Computed values

MACE-MPA-0 (machine-learned potential) run on B₃Al₂As₅ (No. 5) (remark: without LO-TO splitting) finished: highest Γ-point phonon frequency = 404 cm-1
MACE-MPA-0+D3(BJ) (machine-learned potential) run on La2SiGeO7 (Cm) (remark: without LO-TO splitting) finished: highest Γ-point phonon frequency = 922 cm-1
PET-OMat-S (machine-learned potential) run on IrCoNi2Al4 (Pmmm) (remark: without LO-TO splitting) finished: highest Γ-point phonon frequency = 420 cm-1
GFN1-xTB (tight binding) run on rock-salt TiN, +3.6% biaxial strain in the (001) plane, other dimensions held (remark: without LO-TO splitting) finished: highest Γ-point phonon frequency = 272 cm-1